DFT results

Task: estimate the PBEsol result for the (010) PtAuAg2 surface (space group C2/m) (d_slab = 5.6 Å).
Answer: work function 4.71 eV

Task: estimate the HSEsol result for Sc2RuAgC (space group P4/mmm).
Answer: density of states within about 0.4 eV of the Fermi level 0.429 states/eV per atom

Q: What does MACE-MPA-0 (machine-learned potential) give for neutral Ni_i in SrMoNiP2 (space group I-4m2) (25-atom simulation cell, with respect to the elemental phases)?
A: The formation energy is 0.48 eV.

Q: What does r2SCAN give for neutral Vac_Ga (site 3 of 4) in InGa2P2As (space group P3m1) (supercell of 36 atoms)?
A: The calculated widest gap near the Fermi level is 0.518 eV and the calculated gap between filled and empty levels is 0.000 eV.

Task: estimate the r2SCAN result for Ag3Al (space group C2/m).
Answer: shortest distance between two atoms 2.842 Å

Task: estimate the v2-sregTM result for the (11-20) KSmS2 surface (space group R-3m) (d_slab = 4.1 Å).
Answer: net magnetic moment 1.25 μB/atom

Task: estimate the PET-OMat-S (machine-learned potential) result for NaAg2PS4 (space group I-42m).
Answer: formation energy -0.44 eV/atom

Task: estimate the PBEsol result for HfGeN2O (space group Cc).
Answer: formation energy -1.26 eV/atom

Q: What does PBEsol give for Ag substituting for Rh in Ru2RhAl3 (space group P4/mmm) (1 in 4)?
A: The density of states within about 0.4 eV of the Fermi level is 0.521 states/eV per atom.

Task: estimate the PET-OMat-S (machine-learned potential) result for Mg3Zn3S5Se (space group Cm).
Answer: volume 22.2 Å³/atom

Task: estimate the PET-OMat-S+D3(BJ) (machine-learned potential) result for neutral Vac_As (site 2 of 3) in Al6PAs3Sb2 (space group Pm) (24-atom simulation cell, with respect to the elemental phases).
Answer: formation energy 3.43 eV

Task: estimate the r2SCAN result for Sn substituting for P in CsNaCuP (space group P21/m) (1 in 8).
Answer: net spin moment of the cell 1 μB and largest spin moment on one atom 0.134 μB